Cu2O3 (Fdd2), (110) surface plane, film thickness 3.7 Å by DFT (r2SCAN) -> E_surf 1.71 J/m²
Nb2HfTi2C5 (R3m), Ta incorporated on the Nb sublattice (site 2 of 2), on 1 of 8 sublattice sites by DFT (r2SCAN) -> near-Fermi-level density of states (DOS, window half-width ≈ 0.4 eV) 0.253 states/eV per atom